TaMoSe4 (space group Cm), sheet, 2 layers by PBE+D3(BJ) => E_vac − E_F 5.41 eV
HfZrN2 (space group C2/m), (010) surface, 8.1 Å film by r2SCAN => E_vac − E_F 3.28 eV
Li9Al4(001) slab (space group C2/m), 10.3 Å film by PBEsol => E_vac − E_F 2.89 eV
Mg2CdO3(10-10) slab (space group P-3m1), 8.1 Å film by PBE => E_vac − E_F 3.71 eV
ordered RuGe0.5Si0.5, slab cut parallel to the (100) plane, about 10 Å thick, with Sn for the outermost Ge by HSEsol (remark: doubtful: this k-mesh is coarse for a metal) => E_vac − E_F 4.47 eV
SnCuO2 (space group P4mm), free-standing 2D crystal, 1 layer by PBE+D3(BJ) => E_vac − E_F 5.09 eV
NbSn2 (space group Fddd), (010) surface, 9.9 Å film by LDA => E_vac − E_F 4.02 eV
Janus PtSSe, free-standing 2D crystal, 4 layers by PBE+D3(BJ) (remark: doubtful) => E_vac − E_F 5.60 eV
rock salt zirconium carbide(110) slab, 10.0 Å film by PBE => E_vac − E_F 3.22 eV [observed: ZrC (Fm-3m): work function = 3.8 eV]
zirconium diphosphide (ZrP2) (space group Pnma), (010) slab, 7.0 Å film by BLYP => E_vac − E_F 3.84 eV
ZrNiGe2 (space group Pmn21), (100) surface, 7.9 Å film by PBEsol => E_vac − E_F 4.16 eV
NbSSe, Bi substituting for Nb in a sheet, 8.33% Bi by PBE (remark: doubtful) => E_vac − E_F 6.01 eV
LaRu3SiSb(11-20) slab (space group P-6m2), 11.5 Å film by optB88-vdW => E_vac − E_F 4.27 eV
RhCuAl2(010) slab (space group C2/m), 7.1 Å film by PBEsol => E_vac − E_F 4.25 eV
Fe3Co, (010) film, about 8 Å thick ({110} on the underlying cubic axes), with Pd for the outermost Co by PBE => E_vac − E_F 4.86 eV
silver (Ag) (space group R-3m), (0001) slab, 14.6 Å film by PBEsol => E_vac − E_F 4.55 eV [observed: Ag (phase not stated): work function = 4.6 eV (polycrystal, Richardson value with fitted prefactor, thermionic emission)]
η2-AlCu(100) slab, 6.0 Å film by PBE => E_vac − E_F 4.28 eV
tungsten (W) (space group Im-3m), (110) slab, 11.2 Å film by PBEsol => E_vac − E_F 4.86 eV [observed: work function = 5.3 eV (bcc, single crystal, (110) face, thermionic emission)]
nickeline (nickel arsenide), (11-20) slab, 3.6 Å film by LDA => E_vac − E_F 4.89 eV
rock salt zirconium nitride(001) slab, 9.1 Å film by optB88-vdW => E_vac − E_F 2.48 eV [observed: ZrN (Fm-3m): work function = 3.9 eV]
VMnSi4 (space group C2/m), (100) surface, 3.8 Å film by PBEsol => E_vac − E_F 4.46 eV
ε-titanium monoxide(10-10) slab, 11.6 Å film by LDA => E_vac − E_F 3.59 eV [observed: TiO (phase not stated): work function = 4.7 eV (photoemission spectroscopy)]
TiTaSi2(010) slab (space group P-6m2), 7.3 Å film by PBEsol => E_vac − E_F 3.60 eV
Ru2PtNi(110) slab (space group P4mm), 5.7 Å film by r2SCAN => E_vac − E_F 5.02 eV
face-centered cubic palladium(001) slab, 11.6 Å film by optB88-vdW => E_vac − E_F 5.41 eV [observed: Pd (Fm-3m): work function = 5.1 eV]
titanium monosilicide (TiSi), slab cut parallel to the (010) plane, about 8 Å thick, with W for the outermost Ti by PBE => E_vac − E_F 4.28 eV
TiVSi4 (space group P2/c), (010) surface, 16.9 Å film by rev-vdW-DF2 => E_vac − E_F 4.16 eV
B2 FeRh (space group Pm-3m), (110) surface, 6.3 Å film by PBEsol => E_vac − E_F 4.99 eV
NiAs-type titanium arsenide(11-20) slab (space group P6_3/mmc), 7.2 Å film by LDA => E_vac − E_F 4.44 eV
Ti3Cr2N5(100) slab (space group C2/m), 4.3 Å film by PBEsol => E_vac − E_F 3.82 eV
rock salt scandium nitride(001) slab, 20.3 Å film by PBE => E_vac − E_F 3.58 eV
CuAuSn(001) slab (space group I4/mmm), 12.8 Å film by PBEsol => E_vac − E_F 4.59 eV